Within r2SCAN+rVV10, a Ga dangling bond (backed by three N) near the interface of SiO2 on the polar faces of Al0.25Ga0.75N (0.6 Å into the Al0.25Ga0.75N from interface 1, the metal face, (0001), of Al0.25Ga0.75N against SiO2, total charge 0, reaction: Ga-H + H′2 → Ga-H′ + HH′) (remark: one path at one site in one model; more than one step, with one saddle converged; not checked against measurements) is found to have a transition state (TS) energy with the non-interacting neutral passivated defect and H2 gas molecule as the reference of 0.45 eV.